compound  symmetry  system  functional  remark  result
ordered GaTe0.625S0.375  P3m1  -  rVV10  -  calculated energy separation between the highest filled and lowest empty states 0.126 eV
ordered Sn1.5Ge0.5SiN4  R3m  substitutional P impurity at the N site (P(N)) (next to 2 Si and 2 Sn), 1 in 16  DFT-LDA  doubtful: it includes the strain energy of another functional's geometry  substitution energy 3.1 eV
ordered Mg0.75Zn0.25Cu2  Cm  neutral Cu vacancy (V(Cu)) (site 5 of 6), 36-atom cell  r2SCAN+D3(BJ)  -  density of electronic states g(E) within roughly 0.4 eV on either side of the Fermi level 0.348 states/eV per atom
MgFe6P4  P-6m2  neutral Fe vacancy (4-fold site), 33-atom cell  DFT-LDA  doubtful: the average over energy may be far from the value at the Fermi level itself, and can even change the other way  density of electronic states g(E) within roughly 0.4 eV on either side of the Fermi level 1.011 states/eV per atom
palladium tin sulfide (PdSnS)  Pca21  -  LC-ωPBE  -  calculated widest gap in the density of states around EF 3.779 eV; calculated energy separation between the highest filled and lowest empty states 3.779 eV
CaMgAg5 intermetallic  I-4m2  -  MGGAC  doubtful  density of electronic states g(E) within roughly 0.2 eV on either side of the Fermi level 0.380 states/eV per atom
Ti2Co3Al2  R3m  -  r²SCAN  doubtful: two programs disagree under PBEsol  net magnetic moment μ 0.6 μB per atom
SrPtAuSn2 intermetallic  P4/nmm  -  HSE  -  calculated band gap Eg 0.0 eV
La3ScZn4 intermetallic  P4/mmm  (110) surface, 9.8 Å film  HSE  -  vacuum work function 3.0 eV
PtTe2  -  Sn substituting for Pt in a sheet, 1 in 12  HSE  -  lattice parameter along the a axis 3.974 angstrom; thickness d from the bottommost to the topmost atom 3.008 angstrom; mean dopant–neighbour distance over the 6 closest atoms 2.903 angstrom; ΔA_atom/A_atom 0.327 %
Rh2AsBi  P21/c  neutral As-on-Bi antisite defect (As(Bi)), 32-atom cell, from the pure elements  rev-vdW-DF2  doubtful: it includes the strain energy of another functional's geometry  formation enthalpy -0.5 eV
ordered Mg2In2.5Ga0.5  P-1  (001) surface, 13.5 Å film  r2SCAN+D3(BJ)-ATM  doubtful  density of electronic states g(E) within roughly 0.2 eV on either side of the Fermi level 0.356 states/eV per atom
ordered Hf0.5Zr0.5As0.5P0.5  P-6m2  -  PET-OMat-S (machine-learned potential)  -  incompressibility 133 GPa
MgCo4Ge6  I-42m  (001) surface, 4.3 Å film  GGA-PBEsol  -  density of electronic states g(E) within roughly 0.2 eV on either side of the Fermi level 0.940 states/eV per atom
calcium yttrium selenide (CaY6Se8)  Fm-3m  -  AM05  doubtful  density of electronic states g(E) within roughly 0.4 eV on either side of the Fermi level 0.420 states/eV per atom
Rb2TeCl2Br4  I4/m  -  HSE  -  calculated band gap Eg 2.8 eV
palladium gold tin antimonide (PdAuSn6Sb2)  -  (100) slab, about 12 Å thick (on the ordered crystal's own axes), with Pb for the outermost Sn  GGA-PBEsol  -  vacuum work function 3.8 eV
Ca2Ni intermetallic  Cmcm  (100) surface, 8.3 Å film  HSE  doubtful: it includes the strain energy of another functional's geometry  surface energy per unit area 0.7 J m⁻²
Ti2Ga intermetallic  Cmcm  -  optPBE-vdW  -  density of electronic states g(E) within roughly 0.4 eV on either side of the Fermi level 1.095 states/eV per atom
niobium titanium carbide (NbTi2C3)  P-3m1  -  PET-OMAD-S (machine-learned potential)  -  cell volume per atom 10 Å^3/atom
MgRhNiIn intermetallic  F-43m  neutral In-on-Ni antisite defect (In(Ni)), 32-atom cell, from the pure elements  MACE-MPA-0 (machine-learned potential)  -  formation enthalpy 1.1 eV
tantalum vanadium carbide (Ta5VC3)  P3m1  neutral Ta vacancy (Vac(Ta)) (site 3 of 5), 36-atom cell  r²SCAN  -  mean radial displacement of the defect's first coordination shell (positive outward) 0.051 angstrom; maximum atomic displacement in the host lattice 0.077 angstrom
Ba2Cd intermetallic  I4/mmm  (110) surface, 8.9 Å film  r2SCAN+SOC  -  vacuum work function 2.5 eV
iron aluminum boride (FeAl2B2)  P4/mbm  neutral B-on-Fe antisite defect (B(Fe)), 40-atom cell  GGA-PBEsol  -  mean radial displacement of the defect's first coordination shell (positive outward) 0.027 angstrom; maximum atomic displacement in the host lattice 0.149 angstrom
ordered Ca3Ga0.5Al0.5  I4/mmm  (100) surface, 13.1 Å film  vdW-DF3-opt1  -  vacuum work function 3.1 eV
ordered TiBr2I0.5Cl0.5  Pm  -  DFT-LDA  -  cell volume per atom 26 Å^3/atom
TiIr2  Cmmm  (010) surface, 11.8 Å film  optB88-vdW  -  density of electronic states g(E) within roughly 0.2 eV on either side of the Fermi level 0.771 states/eV per atom
RhCuAl2 intermetallic  Fm-3m  neutral Rh vacancy (V(Rh)), 32-atom cell, from the pure elements  GGA-PBEsol  -  formation enthalpy 2.1 eV
sodium gallium iodide (Na3GaI4)  I4/mmm  neutral Na-on-Ga antisite defect (Na(Ga)), 32-atom cell, from the pure elements  BEEF-vdW  doubtful: it includes the strain energy of another functional's geometry  formation enthalpy -1.8 eV
potassium cadmium oxide (K2CdO2)  Pbcn  (010) surface, 12.3 Å film  r²SCAN  -  E_vac − E_CBM 2.0 eV
Pd3Bi2S2  C2/m  Ni substituting for Pd (site 2 of 3), 1 in 12  r²SCAN  -  lattice parameter along the a axis 11.83 angstrom; b-axis lattice constant 8.401 angstrom; c lattice constant 8.276 angstrom; mean dopant–neighbour distance over the 2 closest atoms 2.175 angstrom; relative change in volume per atom -1.010 %
strontium lead telluride (SrPb2Te3)  P-3m1  -  SOGGA  -  cell volume per atom 34 Å^3/atom